Calculated properties

A surface W atom (bonded to 10 W, and to C of the adsorbate; level with the adsorbate-free surface's top heavy atom; one of 2 alike) beside reacted Mo(CO)6 (split into C5MoO5 (on W) and CO (on W)) on bare W(110) (coverage 0.88 per nm²) was studied in RPBE ΔSCF on r²SCAN+rVV10 geometries (remark: its lab check passed, but had no case like this; other products may be lower), where its W 4f7/2 core-electron binding energy (CEBE) from E_F on a scale anchored to one measured line equals 31.15 eV and its XPS chemical shift of W 4f7/2 from the substrate component equals -0.24 eV.